Computed values

* non-crystalline SiO2 with 4.1 surface OH groups per square nanometer, reaction [C4H12NSi]* + Ru(chd)(CO)3 → [C4H12NSi]Ru(chd)(CO)2* + CO (Ru(chd)(CO)3 = tricarbonyl(1,3-cyclohexadiene)ruthenium) at a full inhibitor layer of bis(dimethylamino)dimethylsilane (bound by SiMe2(NMe2)2 + H* → SiC4H12N* + C2H7N; 2.1 per nm²), less one molecule per cell,, lateral cell area: 1.45 nm²: ωB97M-V//r2SCAN+rVV10 (remark: not checked against measurements; one patch of a glass that a learned potential made; the reference layer relaxed to a lower form; the slab has a lower form) final-state energy with products adsorbed, relative to reactants at infinite separation 0.23 eV, ΔEr for non-interacting reactants going to non-interacting products 0.41 eV
* the aqueous conversion of [WO3(H2SiO4)]²⁻ (distorted trigonal bipyramidal, singlet, ligand bound by 2 O, protonated at O ×2) to [WO2(H3SiO4)(OH)3]²⁻ (octahedral, singlet, ligand bound by 1 O, protonated at O ×3), balanced by liquid water; ligand, in any protonation state: silicate: PBE0-D3(BJ)/SMD//B3LYP-D4 with no outer waters (remark: not checked against measurements) Gibbs energy change under standard-state conditions at 25 °C 13.8 kJ mol⁻¹
* Nb(110) + 3.3 F nm⁻² (terrace), etch step *NbF + *F → NbF2(g) (the Nb is an adatom, and takes F from the terrace), lateral cell area of 1.23 nm²: r2SCAN+rVV10 (remark: not checked against measurements) reaction energy with the products still adsorbed 0.65 eV, ΔE_reaction (product adsorbed, most stable form found) -0.28 eV
* Ru(0001) surface with a monolayer of hydrogen adsorbed at fcc hollow sites, N atom (bonded to 2 C and Hf; N-C 1.45 Å, N-Hf 2.14 Å) of intact adsorbed Hf(NMe2)4, adsorption density 0.99 nm⁻²: r2SCAN+rVV10 (remark: partly dissociated, with a bond stretched by over 18%; a bond of the surface opens) z − z(top heavy atom of the adsorbate-free surface) 3.0 angstrom